DFT results

Within DFT-r2SCAN, WRh (Pmma, No. 51) (+2.4% (010) biaxial strain) is found to have a largest Rh–ligand distance in the first coordination shell of 2.844 angstrom and a relative change in the (010) interplanar spacing of -1.128 %.
Hf2NbRh6Zn3 (Immm, No. 71) (-1.5% strain applied along the [010] axis) was studied in DFT-r2SCAN, where its largest Rh–ligand distance in the first coordination shell equals 3.172 angstrom and its mean transverse normal strain equals 0.630 %.